First-principles data

Task: estimate the HSE result for RbTiF5 (space group Imma).
Answer: calculated lowest direct bandgap 6.25 eV and calculated SOC-corrected band gap 6.25 eV

Task: estimate the HSE result for Ba2O8Te3 (space group C2/c).
Answer: calculated lowest direct bandgap 4.94 eV, calculated SOC-corrected band gap 4.92 eV and calculated minimum direct band gap with spin-orbit coupling 4.92 eV

Task: estimate the HSE result for C10H12F8 (space group P2_1/c).
Answer: calculated lowest direct bandgap 8.81 eV and calculated SOC-corrected band gap 8.81 eV

Q: What does r2SCAN+U+rVV10 give for Br5ITl2V (space group Imm2)?
A: The calculated lowest direct bandgap is 0.55 eV and the calculated SOC-corrected band gap is 0.27 eV.

Task: estimate the HSE result for HfTiS4 (space group C2/m).
Answer: calculated lowest direct bandgap 1.14 eV, calculated SOC-corrected band gap 1.08 eV and calculated minimum direct band gap with spin-orbit coupling 1.08 eV

Task: estimate the r2SCAN+rVV10 result for Na2NpSrTe4 (space group P2/m).
Answer: calculated lowest direct bandgap 0.65 eV and calculated SOC-corrected band gap 0.25 eV

Q: What does HSE give for BiNpO6Sr (space group P-31c)?
A: The calculated lowest direct bandgap is 2.90 eV, the calculated SOC-corrected band gap is 2.57 eV and the calculated minimum direct band gap with spin-orbit coupling is 2.57 eV.

Q: What does HSE give for Cl6Cu2Fr (space group C2/m)?
A: The calculated lowest direct bandgap is 0.66 eV and the calculated SOC-corrected band gap is 0.63 eV.

Q: What does HSE give for CeCr3(BO3)4 (space group R32)?
A: The calculated lowest direct bandgap is 3.54 eV.

Q: What does r2SCAN+rVV10 give for Ac3S8Tl3U (space group R-3m)?
A: The calculated lowest direct bandgap is 0.76 eV and the calculated SOC-corrected band gap is 0.54 eV.

Task: estimate the HSE result for K2Mg2O3 (space group P2_1/c).
Answer: calculated lowest direct bandgap 4.63 eV and calculated SOC-corrected band gap 4.63 eV

Q: What does HSE give for C32H28MnO10 (space group P-1)?
A: The calculated lowest direct bandgap is 2.71 eV.

Task: estimate the HSE result for AgO4PZn (space group P2_1/c).
Answer: calculated lowest direct bandgap 3.67 eV and calculated SOC-corrected band gap 3.56 eV

Task: estimate the r²SCAN result for Hf3PSe3 (space group I4_132).
Answer: calculated lowest direct bandgap 0.38 eV and calculated SOC-corrected band gap 0.06 eV

Task: estimate the HSE result for PPbSe4Tl (space group Pna2_1).
Answer: calculated lowest direct bandgap 1.82 eV, calculated SOC-corrected band gap 1.68 eV and calculated minimum direct band gap with spin-orbit coupling 1.68 eV

Task: estimate the HSE result for Co2FeMn3O24P6 (space group P1).
Answer: calculated lowest direct bandgap 2.17 eV